Computed values

reaction of adsorbed MoBr2 with adsorbed H to give adsorbed MoBr and HBr on the Si-terminated hexagonal MoSi2(10-11) surface by RPBE//rev-vdW-DF2 → ΔE‡ from the separately adsorbed reactants 1.10 eV
the reaction MoOCl3* + H* → MoOCl2* + HCl* on Mo(110) precovered with 10.7 H per nm², 1.12 nm² cell by rev-vdW-DF2 (remark: this method missed its lab check on clean surfaces' barriers; it may split as it lands; the barrier may be too high, as the path starts above the reactants' lowest state; the path's real top is probably higher; only an estimate, as no saddle converged) → ΔE‡ from the separately adsorbed reactants 2.34 eV
step in which adsorbed CHC(O)CHC(CH)O and adsorbed O react to give adsorbed CHC(O)CC(CH)O and adsorbed OH on Ir(100) by RPBE//rev-vdW-DF2 → ΔE‡ from the separately adsorbed reactants 1.67 eV